Relaxed structures from a DFT study of interstitial O near the interface of amorphous Al2O3 on amorphous In3GaZn2O8

They can include metastable forms and reference structures, such as a clean host or a free molecule. Learned potentials proposed many of the starting structures, and made any amorphous part.

A periodic cell (Al104Ga20In60O317Zn40), relaxed in HSE06:
541
Lattice="11 11 0 -11 11 0 0 0 26.1985" pbc="T T T"
O -3.459 9.418 0.248
O 7.586 9.563 0.229
O 0.367 10.057 0.216
O 0.348 21.069 0.211
In -2.691 3.526 0.373
In -2.844 14.529 0.508
O -5.453 7.131 0.62
In 2.646 3.774 0.659
O 5.551 7.372 0.691
In 2.607 14.738 0.68
Zn -4.028 11.184 0.828
Zn -7.427 11.316 0.773
Zn 3.647 11.348 0.78
Zn 6.96 11.296 0.819
O -1.725 5.179 1.023
Ga -5.241 5.26 1.075
In 3.456 7.523 1.111
O 1.313 7.706 1.137
In -1.61 9.065 1.09
O -4.977 14.052 1.08
O -1.703 16.119 1.102
Ga -5.222 16.525 1.077
In 3.475 18.441 1.102
In -1.599 20.115 1.087
O 6.006 14.21 1.162
O 1.32 18.718 1.15
O 3.929 5.27 1.399
In 0.142 5.987 1.425
O 3.884 16.207 1.443
In 0.124 17.012 1.445
Zn 0.102 2.416 1.607
Zn 0.052 13.433 1.626
O -1.775 2.269 1.712
O -7.721 9.654 1.749
O -1.813 13.238 1.73
O 3.276 9.693 1.766
O -7.686 13.024 1.906
O 3.318 13.033 1.933
Zn -9.656 9.694 1.964
Zn 1.341 9.737 1.962
O 1.096 3.985 2.266
O 1.075 14.962 2.295
O -1.517 7.476 2.416
O -5.121 11.084 2.446
O 5.874 11.147 2.43
O -1.525 18.513 2.411
O -2.133 10.487 2.567
O 8.878 10.513 2.596
O -10.111 11.798 2.578
O 0.872 11.796 2.575
Zn -2.503 5.717 2.731
O -4.438 5.659 2.768
In -5.617 13.092 2.762
In 5.37 13.139 2.793
O -4.439 16.706 2.777
Zn -2.49 16.742 2.767
O -7.079 7.259 3.155
O 3.92 7.271 3.16
Zn 4.154 5.169 3.419
Zn 4.13 16.177 3.444
Zn -2.103 2.703 3.545
Ga -0.667 11.081 3.496
Ga 10.354 11.096 3.509
Ga -8.625 12.539 3.48
Ga 2.354 12.537 3.484
O 0.598 6.492 3.617
In -6.715 9.434 3.579
O 0.261 9.437 3.639
In 4.268 9.441 3.6
Zn -2.105 13.696 3.567
O 0.577 17.499 3.621
O 0.268 20.445 3.647
O -1.526 4.485 4.029
O -3.821 12.942 3.956
O 7.181 12.965 3.96
Ga -0.775 7.721 4.12
O -6.228 14.496 4.137
O -1.546 15.479 4.056
Ga -0.785 18.745 4.122
O -4.85 8.911 4.215
O 6.146 8.944 4.21
In -3.733 10.682 4.171
In 7.274 10.707 4.164
O 4.75 14.514 4.199
In 0.676 4.427 4.312
Zn 2.337 7.092 4.316
O -7.454 11.341 4.284
O 3.528 11.342 4.299
In 0.661 15.429 4.329
Zn 2.325 18.099 4.305
O -0.945 1.475 4.63
In -4.544 6.887 4.594
In 6.45 6.923 4.617
O -0.948 12.457 4.626
O 2.702 5.255 4.834
O 1.789 2.577 4.887
O 1.782 13.575 4.894
O 2.672 16.266 4.851
O -2.436 7.126 5.007
O -2.443 18.141 5.003
O -8.047 8.698 5.229
O 2.947 8.697 5.244
Zn 1.189 9.489 5.393
Zn 1.199 20.488 5.399
O -2.177 10.159 5.601
O 8.823 10.167 5.612
In -4.69 13.89 5.603
In 6.324 13.882 5.63
O -4.116 4.991 5.693
O -4.136 16.002 5.69
O -0.149 8.093 5.897
O -0.151 19.099 5.9
Zn -6.666 11.513 6.046
O -4.65 11.489 5.996
O 6.354 11.497 5.998
In -2.012 4.962 6.066
Zn 4.334 11.511 6.052
In -2.03 15.963 6.082
In 3.121 14.88 6.236
In 3.098 3.901 6.261
O 0.146 4.855 6.289
O -5.834 6.918 6.259
O 5.169 6.944 6.282
O 0.124 15.853 6.304
Zn 1.165 1.592 6.525
In -1.844 12.036 6.49
In 9.165 12.038 6.499
Zn 1.161 12.589 6.527
O -6.486 13.407 6.596
O 4.526 13.392 6.617
O -2.892 13.939 6.747
O -2.876 2.939 6.76
In -2.108 8.392 6.838
O -9.839 10.659 6.881
O 1.156 10.656 6.879
In -2.107 19.404 6.853
Zn 0.385 6.573 7.076
In -7.1 8.243 7.114
In 3.893 8.26 7.135
Zn 0.38 17.573 7.071
Zn -5.134 5.463 7.314
Zn -5.144 16.467 7.319
O -0.398 2.053 7.487
O -0.408 13.049 7.482
O -1.636 6.399 7.644
O -6.677 10.275 7.591
O 4.321 10.291 7.608
O -1.653 17.406 7.646
O 2.127 2.81 7.768
O 2.129 13.81 7.758
O 1.791 7.76 7.87
O 1.794 18.756 7.861
O -3.819 8.722 7.961
O 7.178 8.736 7.974
In -4.552 10.74 7.993
In 6.449 10.753 8.004
O 4.162 4.713 8.085
O 4.17 15.704 8.077
Ga 0.931 9.464 8.228
Ga 0.935 20.46 8.225
O -2.635 11.542 8.399
O 8.37 11.549 8.413
In -6.99 13.516 8.697
In 4.006 13.521 8.704
O -0.818 9.127 8.787
In -3.226 13.765 8.845
O -0.813 20.117 8.777
O -4.177 4.81 8.918
O -5.044 12.701 8.915
O 5.957 12.706 8.93
In 7.776 13.768 8.855
O -4.186 15.808 8.923
In 0.36 2.993 9.121
In 0.362 13.994 9.11
O -6.618 8.008 9.209
O 4.372 8.028 9.227
Zn -2.365 5.582 9.251
Zn -2.374 16.583 9.255
O -1.572 3.827 9.722
O -1.574 14.827 9.708
Zn 2.258 7.513 9.821
O -9.169 9.624 9.837
O 1.831 9.637 9.836
In -7.032 10.071 9.842
Zn 2.254 18.498 9.811
In -4.447 8.131 9.859
In 6.548 8.145 9.872
In 3.966 10.094 9.861
O -7.704 12.025 9.96
O 3.286 12.05 9.991
In 4.797 16.203 10.038
In 4.798 5.205 10.052
O -4.92 10.159 10.163
O 6.077 10.172 10.176
In -1.74 11.085 10.197
In 9.257 11.094 10.214
O -0.107 1.281 10.325
Ga -0.869 8.056 10.342
O -0.115 12.286 10.321
Ga -0.868 19.049 10.335
O 1.782 3.777 10.393
O -2.512 7.19 10.403
O 1.79 14.759 10.39
O -2.516 18.193 10.402
O 0.506 6.918 10.634
O 0.504 17.907 10.63
Zn -9.45 11.43 10.653
Zn 1.533 11.427 10.669
O -6.415 14.253 10.704
O 4.593 14.258 10.711
Zn -5.061 12.617 10.907
Zn 5.942 12.646 10.931
O -3.043 12.671 10.879
O 7.957 12.681 10.895
O 3.185 17.308 11.04
O 3.185 6.319 11.05
O -5.013 6.501 11.12
O 5.978 6.515 11.132
O -1.182 9.513 11.52
O -1.181 20.509 11.514
Ga -8.046 13.832 11.569
Ga 2.96 13.803 11.565
In 1.382 5.341 11.848
In 1.39 16.324 11.845
In -1.818 2.987 11.89
In -1.817 13.975 11.876
O -7.286 9.513 12.002
O 3.7 9.541 12.018
Zn -3.172 17.415 12.147
Zn -3.167 6.419 12.151
In -6.535 7.464 12.279
In 4.451 7.488 12.288
O 2.086 12.341 12.31
O -8.908 12.361 12.291
O -0.188 4.013 12.431
O -0.181 14.992 12.419
O -3.081 4.557 12.618
O -3.085 15.549 12.589
O -4.793 8.525 12.712
O 6.192 8.552 12.718
O -5.663 12.203 12.669
O 5.328 12.228 12.695
O 2.878 4.152 12.842
Zn -5.499 10.316 12.799
Zn 5.49 10.34 12.81
O 2.875 15.126 12.842
O -0.998 1.414 13.291
Ga -1.101 8.977 13.307
O -0.993 12.407 13.294
Ga -1.118 19.968 13.299
O -2.322 7.588 13.508
O -2.349 18.593 13.499
Ga 0.825 1.452 13.58
In -8.572 9.409 13.621
Ga 0.824 12.454 13.599
O 0.604 8.399 13.741
In 2.445 9.459 13.668
O 0.579 19.37 13.738
O 0.858 5.688 14.001
O 3.387 7.538 14.011
O 0.851 16.672 13.998
O 3.384 18.494 13.988
Al -0.081 15.224 14.143
Al -0.066 4.232 14.156
Ga -5.107 13.05 14.168
Ga 5.881 13.049 14.213
O -5.34 14.888 14.221
Al -3.501 4.221 14.296
O 5.657 14.892 14.261
Al -3.499 15.225 14.274
Zn 3.834 4.489 14.374
O -3.304 13.422 14.432
Zn 3.82 15.479 14.378
O -9.683 10.934 14.504
O 7.689 13.422 14.454
In -3.9 8.493 14.591
In 7.081 8.505 14.598
O 1.333 10.973 14.573
O 0.91 2.888 14.725
O -4.646 10.441 14.666
O 6.324 10.458 14.687
O 0.897 13.893 14.741
O -1.585 9.947 14.827
O 9.383 9.938 14.813
Al 0.727 7.101 14.948
O -1.578 4.504 15.038
O -1.603 15.508 14.993
Al 0.697 18.079 14.952
In -1.878 12.091 15.198
In 9.125 12.089 15.2
O -3.742 5.702 15.366
O -3.763 16.704 15.352
O -7.979 9.359 15.685
O 3.031 9.387 15.737
Al -7.397 7.616 15.835
O 4.024 5.768 15.911
O -0.814 7.267 15.858
Al 3.613 7.637 15.859
O -5.405 7.67 15.937
O -5.757 12.568 15.873
O 5.23 12.58 15.934
O 4.02 16.764 15.915
O -0.848 18.242 15.858
Al -2.049 5.982 15.951
O 5.584 7.682 15.953
Al -2.073 16.947 15.952
O 1.9 6.884 16.213
Al -9.232 10.501 16.208
O 1.883 17.866 16.207
O 2.98 3.521 16.273
Al -1.253 8.972 16.303
Al 1.793 10.539 16.277
Al -4.866 11.064 16.273
Al 6.131 11.072 16.301
O 2.982 14.526 16.281
Al -1.285 19.953 16.287
Al 5.741 5.85 16.407
Al -5.261 5.853 16.395
Al 1.185 2.654 16.489
Al 1.175 13.653 16.5
O -2.942 8.474 16.613
O 8.031 8.485 16.619
O -0.655 2.094 16.669
Al 2.356 5.196 16.694
O -0.665 13.087 16.686
Al 2.345 16.186 16.704
O -3.19 11.424 16.777
O 7.812 11.426 16.783
O -9.061 12.114 16.832
O 2.001 12.159 16.9
Al -6.486 13.843 16.911
O 0.245 20.698 16.896
O 0.627 4.336 17.023
O 0.263 9.73 16.954
Al 4.518 13.881 16.953
O 0.618 15.317 17.058
O -5.299 15.166 17.216
O 5.714 15.19 17.23
Al -1.242 3.61 17.384
O -5.531 9.84 17.36
O 5.469 9.862 17.4
Al -1.278 14.573 17.447
O -2.123 5.191 17.536
Al -4.487 8.277 17.477
Al 6.492 8.282 17.495
O -2.168 16.145 17.524
O -7.179 7.752 17.848
O 8.024 13.919 17.83
O 3.827 7.773 17.872
O -3.002 13.888 17.902
O -4.4 6.417 17.961
O -4.429 17.421 17.977
Al -3.752 4.488 18.11
O -8.457 10.236 18.158
O 2.564 10.289 18.231
Al -3.803 15.45 18.169
Al -6.948 9.412 18.302
Al 4.056 9.428 18.346
Al -3.107 12.219 18.35
Al 7.901 12.261 18.332
O -6.882 12.851 18.29
O 2.527 5.323 18.445
O 4.179 13.054 18.452
O 2.513 16.309 18.456
Al -8.548 12.092 18.637
Al 0.799 20.622 18.626
Al 0.817 9.643 18.693
Al 2.518 12.165 18.722
O 1.406 2.592 18.762
O 1.397 13.591 18.842
Al 2.671 17.974 18.932
Al 2.697 6.976 18.963
Al 1.095 4.39 19.076
O -4.56 11.563 19.125
Al 1.062 15.389 19.086
O 1.295 19.016 19.145
O -0.811 3.526 19.177
O 1.322 8.025 19.184
O -4.202 8.559 19.23
O 6.787 8.576 19.247
O 6.451 11.648 19.153
O -0.827 14.519 19.221
O -0.857 9.116 19.305
O 9.316 11.921 19.348
O -0.867 20.125 19.256
O -1.691 11.903 19.373
Al -0.129 1.884 19.516
O 0.037 5.777 19.466
O -10.232 11.225 19.506
O 0.007 16.783 19.451
O 0.755 11.223 19.598
Al -0.136 12.876 19.578
Al -3.803 6.834 19.683
Al -3.793 17.851 19.694
Al -6.036 12.458 19.811
O -3.517 4.791 19.865
Al -0.345 7.464 19.925
O -3.494 15.874 19.885
Al -0.352 18.476 19.91
Al -1.578 5.072 19.951
O -2.09 6.84 20.034
Al 5.059 12.595 19.959
Al -1.595 16.096 19.98
O -2.082 17.883 20.044
O -6.502 9.409 20.105
O 4.502 9.418 20.14
Al 9.466 10.391 20.239
O -5.526 14.127 20.208
Al -4.644 10.016 20.267
Al 6.357 10.049 20.281
Al -1.526 10.386 20.283
O -7.733 11.869 20.34
O 3.332 11.936 20.405
O 3.453 6.799 20.548
O 3.393 17.809 20.529
O 1.872 4.327 20.893
O -5.095 6.435 20.863
O 5.957 6.499 20.94
O 5.9 13.893 20.947
O 1.785 15.349 20.922
O 7.958 10.263 21.046
O -3.057 10.253 21.062
O 0.464 1.924 21.241
Al -6.217 7.801 21.258
Al 4.81 7.847 21.295
O -5.484 11.507 21.335
O 0.417 12.927 21.311
O -4.54 13.988 21.266
Al 6.116 15.686 21.312
Al -7.232 10.527 21.445
Al -10.036 11.207 21.407
O 5.557 11.438 21.377
Al -4.819 15.787 21.422
O -8.93 9.827 21.536
Al 3.777 10.549 21.477
Al 0.932 11.213 21.5
O -1.168 4.66 21.626
Al 2.973 5.511 21.649
O 0.138 7.455 21.637
O 2.071 9.857 21.57
Al 2.911 16.527 21.633
O 0.146 18.457 21.622
O 10.414 10.443 21.7
O -1.2 15.687 21.659
O -0.618 10.438 21.773
O -4.885 8.843 21.905
O 6.129 8.895 21.969
Al 1.392 3.111 22.072
Al 1.333 14.136 22.116
O 4.335 15.607 22.187
O 4.408 4.606 22.267
Al 6.494 12.753 22.282
Al 1.686 8.177 22.399
Al -4.41 12.564 22.445
Al 1.686 19.17 22.391
Al 0.109 5.771 22.514
Al 0.084 16.791 22.529
O -7.397 8.231 22.586
O 3.608 8.28 22.598
Al -3.483 9.566 22.628
Al 7.545 9.636 22.637
O 8.158 13.332 22.684
O -3.831 4.876 22.818
O 1.884 6.316 22.785
O -2.777 13.296 22.835
O 1.859 17.313 22.814
Al -2.182 4.124 22.975
O -8.219 13.424 23
O 2.734 13.478 23.036
O -3.8 15.962 22.959
Al -2.17 15.184 23.061
O 0.646 4.054 23.316
O -7.054 10.892 23.259
O 3.971 10.977 23.279
O -9.998 11.433 23.402
O 0.572 15.066 23.364
O -2.026 19.951 23.429
Al -0.543 21.038 23.396
O -2.069 8.907 23.468
Al -0.596 10.005 23.458
O -4.095 11.009 23.511
O 1.02 11.448 23.451
Al -6.827 14.387 23.538
Al 4.128 14.456 23.524
O 7.037 11.142 23.558
O -5.415 13.34 23.734
O 5.569 13.427 23.677
O -1.191 5.903 23.754
O -1.216 16.939 23.775
O 0.711 8.823 23.865
Al -8.367 11.858 23.853
Al 2.647 11.91 23.887
O 0.728 19.827 23.858
O -6.049 6.351 24.122
Al -4.477 5.733 24.241
O 4.98 6.486 24.212
Al -6.914 7.817 24.211
Al 4.119 7.96 24.235
Al 8.514 12.497 24.235
Al -5.655 10.696 24.327
Al 5.405 10.88 24.325
Al -4.451 16.859 24.344
Al -1.788 7.383 24.408
Al -2.286 12.663 24.4
Al -1.778 18.451 24.402
O 9.826 11.337 24.543
O -1.644 3.38 24.59
O -1.148 11.328 24.613
O -1.656 14.432 24.713
O -3.482 7.092 24.826
O -5.665 9.007 24.795
O 5.349 9.181 24.803
O -3.472 18.256 24.849
Al 0.098 3.821 24.951
Al 0.091 14.854 25.023
Al 0.519 0.593 25.346
O -6.971 14.335 25.318
O 4.01 14.416 25.309
O 2.786 8.097 25.359
Al 0.563 11.587 25.376
O 2.775 19.004 25.352
O -8.66 11.592 25.525
O -4.4 4.582 25.58
Al 0.983 8.419 25.627
O 2.371 11.626 25.562
O 7.467 12.819 25.644
Al -5.356 13.396 25.611
Al 5.698 13.635 25.592
Al 0.985 19.41 25.625
O -3.523 12.739 25.658
O 0.447 2.304 25.846
O -0.78 7.795 25.783
Al -4.489 8.17 25.822
Al 6.52 8.341 25.825
O -5.832 11.632 25.825
O 5.194 11.812 25.824
O -4.321 15.847 25.778
O -0.772 18.804 25.793
O 0.457 13.311 25.869
O 1.05 4.909 25.969
O 1.053 15.938 26.009
